cubic ZnTe, N_{Te} defect / DD-RSH-CAM + a hydrogenic model with r²SCAN's band mass (remark: spin-orbit coupling matters here, and is left out; this method missed its lab check) / (0/-) level relative to the valence band maximum: 0.07 eV / (0/-) level's depth below the conduction band minimum: 2.73 eV
N_Se/V_Se complex (vacancy on the opposite side of the layer) in free-standing monolayer 2H-MoSe2 / r²SCAN+rVV10 (remark: such values missed their lab check) / (+/0) level relative to the valence band maximum: 0.42 eV / (+/0) level's depth below the conduction band minimum: 1.15 eV / CTL (+1/0) w.r.t. vacuum: -5.16 eV / (0/-) level relative to the valence band maximum: 1.23 eV / (0/-) level's depth below the conduction band minimum: 0.34 eV / CTL (0/-1) w.r.t. vacuum: -4.35 eV
zinc-blende GaP, Si_{i} defect / DFT-HSE06 (remark: a lower state may be missing; the guest may have taken a host atom's site; a charge may not be stable; this method missed its lab check) / (0/-) level relative to the valence band maximum: 1.62 eV / (0/-) level's depth below the conduction band minimum: 0.64 eV / (-/2-) level relative to the valence band maximum: 1.77 eV / (-/2-) level's depth below the conduction band minimum: 0.49 eV
4H-SiC (P63mc), interstitial Cr / DFT-HSE06 (remark: a lower state may be missing; less sure for a partly filled d or f shell; the host's gap may be too narrow; this method missed its lab check) / (3+/2+) level relative to the valence band maximum: 0.47 eV / (3+/2+) level's depth below the conduction band minimum: 2.67 eV / (2+/+) level relative to the valence band maximum: 1.15 eV / (2+/+) level's depth below the conduction band minimum: 1.99 eV / (+/0) level relative to the valence band maximum: 2.45 eV / (+/0) level's depth below the conduction band minimum: 0.69 eV
Cu_i in amorphous Al3O3N, mean over cells' lowest sites / r²SCAN+rVV10 on r²SCAN geometries (remark: not checked against measurements; a learned potential made the glass; charge or spin leaves the guest in some cells) / (2+/+) level relative to the valence band maximum: 0.68 eV
cubic BAs, Ta_{i} defect / DD-RSH-CAM (remark: a lower state may be missing; spin-orbit coupling matters here, and is left out; less sure for a partly filled d or f shell; this method missed its lab check) / (+/0) level relative to the valence band maximum: 0.97 eV / (+/0) level's depth below the conduction band minimum: 0.83 eV / (0/-) level relative to the valence band maximum: 1.50 eV / (0/-) level's depth below the conduction band minimum: 0.29 eV
monoclinic ZrO2 (P21/c), Re on Zr's site, net spin 0 μB at charge -3 and 1 μB at charge -4, in a metastable form at charge -3 / DFT-r2SCAN (remark: one charge is never the lowest (negative U); a lower electronic state was found; this method missed its lab check) / (3-/4-) level relative to the valence band maximum: 3.31 eV / (3-/4-) level's depth below the conduction band minimum: 0.84 eV
rutile MgF2, Cl_{i} defect / G0W0 from r²SCAN + r²SCAN relaxation energies (remark: a lower state may be missing; the guest may have taken a host atom's site; an unsure finite-size correction; the carriers may be the host's own; a charge may not be stable; the host's gap may be too narrow; not converged with the cell's size; not checked against measurements) / (2+/+) level relative to the valence band maximum: 2.05 eV
Mn on W's site in free-standing monolayer 2H-WS2 / dielectric-dependent range-separated hybrid r²SCAN (remark: such values missed their lab check) / (-/2-) level relative to the valence band maximum: 2.94 eV / (-/2-) level's depth below the conduction band minimum: -0.01 eV / CTL (-1/-2) w.r.t. vacuum: -3.49 eV
indium aluminum nitride (InAl7N8) (Cm, monoclinic), K_{In} defect, an ordered alloy / r²SCAN with HSE06 band edges + a polaron self-interaction correction (remark: the host's gap may be too narrow) / (-/2-) level relative to the valence band maximum: 2.67 eV / (-/2-) level's depth below the conduction band minimum: 1.86 eV
zinc-blende ZnSe (F-43m), Au on Zn's site / DFT-HSE06 (remark: spin-orbit coupling matters here, and is left out; a charge may not be stable; less sure for a partly filled d or f shell; the host's gap may be too narrow) / (+/0) level relative to the valence band maximum: 0.17 eV / (+/0) level's depth below the conduction band minimum: 2.25 eV / (0/-) level relative to the valence band maximum: 0.80 eV / (0/-) level's depth below the conduction band minimum: 1.62 eV [experimental value: ZnSe (F-43m): defect level above the valence band 550 meV (for Au, acceptor), defect level above the valence band 550 meV (for Au, acceptor, approximate value, unstrained ZnSe)]
fluorite CaF2, C_{i} defect / DD-RSH-CAM (remark: a lower state may be missing; the host's gap may be too wide; this method missed its lab check) / (3-/4-) level relative to the valence band maximum: 12.83 eV / (3-/4-) level's depth below the conduction band minimum: 0.52 eV